{"compound": "an O vacancy with added H and Cl near the interface of nitrided SiO2 on the polar faces of 4H-SiC", "system": "0.9 Å into the amorphous SiO2 from interface 1, the Si face, (0001), of 4H-SiC against nitrided SiO2", "method": "HISS", "remark": "one site in one model; shallow levels aren't counted", "q (stable for all E_F in the 4H-SiC gap) [e]": 0.00}